| Formula | Space group | System | Method | Remark | Result |
|---|---|---|---|---|---|
| amorphous In-Ga-Zn-O (In:Ga:Zn = 5:1:3) | - | Zn atom (bonded to 5 O; 2.83 Å from the defect) at interstitial H (charge -1; as a hydroxyl; nearest metals In at 2.5 Å, In at 2.5 Å, Zn at 2.5 Å, In at 2.6 Å and In at 2.7 Å) | LAK on r2SCAN geometries | such values missed their lab check; a learned potential made the glass; it may ionize in a larger cell; metals trap two of the electrons, and in HSE06 such forms are almost never as stable as charge +1; includes a lasting rearrangement of the glass | ⁶⁷Zn quadrupole coupling C_Q (eQV_zz/h) 6.9 MHz |
| SiH2Cl2* → SiHCl2* + H* elementary reaction on Si-terminated PtSi ((011) facet, axes b < a < c) with an Pt precoverage of 17.7 per nm² | - | 1.58 nm² cell | rev-vdW-DF2 | this method missed its lab check on clean surfaces' barriers; an adsorbed state may be short-lived; it may split as it lands | activation energy (Ea) relative to the adsorbed reactant state 0.03 eV |
| NiSi | Pnma | N-O pair (N off-centre on a vacant Ni site and O off-centre on a vacant Ni site), MnP type structure, 96-site supercell | RPBE on rescaled r2SCAN geometries | not checked against measurements; may include binding to the vacancies beside the guests; the two sharing one site, which wasn't tried, may be lower; the interaction reaches far, so further shells and periodic images may matter; only an order of magnitude, with no vibrational entropy | log10 of the equilibrium association constant K = [XY]/([X][Y]) in dilute solution at 100 °C (pair and free-solute concentrations per host atom) 21.8; log10 of the equilibrium association constant K = [XY]/([X][Y]) in dilute solution at 400 °C (pair and free-solute concentrations per host atom) 12.2 |
| amorphous InGaZnO4 surface carrying 6.9 × 10¹⁴ OH/cm² | - | band of the bend of OH bonded to two Zn (mixed with the bend of OH bonded to Ga and In; the lower in wavenumber of 2 such; one mode per cell) at the reacting site before the step O-H* + O-SiH2(NEt2)* → (O)2SiH2* + HNEt2 (earlier: SiH2(NEt2)2 binds at O-H and loses NEt2 as HNEt2), 1.2 nm² cell | r2SCAN+rVV10 | such values missed their lab check in r2SCAN+rVV10; one small patch, and a learned potential made the glass | harmonic wavenumber 702 cm^-1; harmonic wavenumber ν̃ of the deuterated analogue (D instead of H) 516 cm^-1 |
| clean m-ZrO2 (-111) surface | - | etch step Br2(g) → Br (on 1 O) + Br (on 1 Zr) (Br2 breaking its Br-Br bond), 1.33 nm² cell | HSE06-D3(BJ)//r2SCAN+rVV10 | - | calculated energy gap Eg of the thin slab with its surface states prior to the reaction 5.25 eV; vacuum-referenced highest occupied eigenvalue of the slab prior to the step -7.57 eV; pre-reaction lowest unoccupied energy level of the slab with respect to vacuum -2.32 eV; calculated energy gap Eg of the thin slab with its surface states at the transition state 3.39 eV; calculated HOMO–LUMO gap of the thin slab with the reaction products adsorbed, including surface states 3.37 eV |
| 2H-AlN | - | B–Ca defect pair (BAl–CaAl), charge 0, spin 1/2, about Cs symmetry, nucleus: N with 4 Al at 1.87 to 1.89 Å, 2.9 Å from the atom with the most spin, mean of 2 alike | DD-PBE0 on HSE06 geometries | - | a_iso(¹⁴N) 3.63 MHz; dipolar hyperfine coupling T of ¹⁴N (A∥ = A_iso + 2T) 2.48 MHz; ¹⁴N NQCC -0.26 MHz; site spin magnetisation (Voronoi-cell integration) 0.042 electrons |
| beta-Ga2O3 | - | Li–Zr defect pair (LiGa–ZrGa), charge +1, spin 1, on the Ga site with 4 O at a mean 1.84 Å and the Ga site with 6 O at a mean 2.00 Å, about C1 symmetry, nucleus: Zr with 6 O at 2.03 to 2.17 Å, part of the defect, 4.85 Å from the atom with the most spin | HSE06 hybrid DFT | the isotropic part is numerically unsure by about 3 MHz; the isotropic part lacks core polarization | A(⁹¹Zr) principal value (smallest in magnitude) 0.04 MHz; ⁹¹Zr principal hyperfine coupling constant of intermediate magnitude 0.06 MHz; ⁹¹Zr principal hyperfine coupling constant of largest magnitude -0.09 MHz |
| amorphous In-Ga-Zn-O (In:Ga:Zn = 2:1:3) | - | O atom (bonded to 3 In and 1 Zn; 3.76 Å from the defect) (the lower in coupling of 2 such) at interstitial H (charge -1; as a hydroxyl; nearest metals Zn at 2.3 Å, Zn at 2.4 Å, Ga at 2.7 Å, Zn at 2.9 Å and Ga at 3.0 Å) | LAK on r2SCAN geometries | such values missed their lab check; a learned potential made the glass; it may ionize in a larger cell; metals trap two of the electrons, and in HSE06 such forms are almost never as stable as charge +1 | ¹⁷O quadrupole coupling constant (C_Q) 2.20 MHz |
| amorphous In-Ga-Zn oxide (In:Ga:Zn = 3:2:1) | - | O atom (bonded to 2 In and 1 Ga; 2.97 Å from the defect) at an O vacancy (charge 0; the missing O was bonded to 4 In; nearest metals In at 1.7 Å, In at 2.1 Å, In at 2.1 Å, In at 2.3 Å and Ga at 3.3 Å) | LAK on r2SCAN geometries | such values missed their lab check; a learned potential made the glass | ¹⁷O quadrupole coupling constant (C_Q) 4.84 MHz |
| magnesium-doped cubic BN (space group F-43m), 6.25% B-site substitution, 5.3×10²¹ cm⁻³ | - | periodic array of neutral dopants, at the undoped r2SCAN lattice, no spin-orbit coupling | r2SCAN meta-GGA | not checked against measurements | number of free holes per dopant atom 1 |
| amorphous In-Ga mixed oxide with a molar In-to-Ga ratio of 3:1 | - | Ga atom (with a share of the trapped electrons; neighbours O at 1.90, 1.91 and 1.98 Å; nearest metal Ga at 2.70 Å; 3.89 Å from the defect) at interstitial H (charge -1; as a hydroxyl; nearest metals In at 2.6 Å, In at 2.6 Å, In at 2.7 Å, In at 2.7 Å and In at 3.1 Å) | r2SCAN meta-GGA | a learned potential made the glass; metals trap two of the electrons, and in HSE06 such forms are almost never as stable as charge +1; includes a lasting rearrangement of the glass | defect-induced increase in the s-electron population of the atom's sphere 0.12 |
| Ta | Im-3m | interstitial O at the ⟨100⟩ edge dislocation, Burgers vector ⟨100⟩, line along ⟨011⟩, glide plane (011), one defect per 9.3 Å of line | RPBE on PBEsol geometries | the same calculation in r2SCAN missed its lab check | binding energy to the dislocation (positive = attractive) 0.84 eV |
| wurtzite GaN alloyed with In at 8.33% of the cation sites | - | (0001) film at +2% biaxial strain, one quasi-random Ga44In4N48 cell, uniform polarization reversal through the layered hexagonal structure | DFT-LDA | not checked against measurements | activation barrier for ferroelectric switching 471.0 meV per formula unit; ΔE between final and initial polarization states, E_final − E_initial, with dopants kept on their original sites 0.0 meV per formula unit; c-axis spontaneous polarization, half the polarization change on switching 126.1 μC/cm² |
| periclase (MgO) | - | Sc–Sc defect pair (ScMg–ScMg), charge +1, spin 1/2, about D2h symmetry, nucleus: Sc with 6 O at 2.11 to 2.17 Å, part of the defect and with the most spin, mean of 2 alike | HSE06 hybrid DFT | transition-metal guests' couplings missed their lab check; the orbital term is left out, and may be large | smallest-magnitude principal value of the ⁴⁵Sc hyperfine tensor -24.7 MHz; ⁴⁵Sc A-tensor principal component of intermediate magnitude -36.5 MHz; largest-magnitude principal ⁴⁵Sc HFCC -93.4 MHz; core-polarization contribution to the ⁴⁵Sc isotropic hyperfine coupling constant -73.0 MHz |
| an N vacancy with added 2 F near the interface of Al2O3 on Al0.25Ga0.75N(0001) | - | 1.5 Å into the Al0.25Ga0.75N from interface 1, the Ga face, (0001), of Al0.25Ga0.75N against Al2O3 | HISS | one site in one model; a metastable level in HSE06; includes a wider rearrangement of the stack; the same calculation in HSE06 missed its lab check | ε(+1/0) − E_VBM, Al0.25Ga0.75N 4.03 eV; ε(0/-1) − E_VBM, Al0.25Ga0.75N 3.08 eV |
| Al7BN8 | Cm | Mn on B's site, an ordered alloy | r2SCAN meta-GGA | - | QTAIM charge of the Mn atom with the defect in the +2 charge state 1.70 e; QTAIM charge of the Mn atom with the defect in the +1 charge state 1.64 e; QTAIM charge of the Mn atom with the defect in the 0 charge state 1.51 e; QTAIM charge of the Mn atom with the defect in the -1 charge state 1.30 e |